{"compound": "cubic AlTi3C4", "space_group": "Pm-3m", "method": "r2SCAN meta-GGA", "hyperbolic window width ΔE [eV]": 0.00, "chroma C*": 3, "CIELAB lightness": 74, "a* (CIE 1976 L*a*b*)": 3, "b*": 0.0, "plasma energy (minimum over polarisation directions) [eV]": 4.69}
{"compound": "monoclinic Ga2Mg3La", "space_group": "C2/m", "method": "r2SCAN meta-GGA", "room-temperature resistivity [μΩ cm]": 37}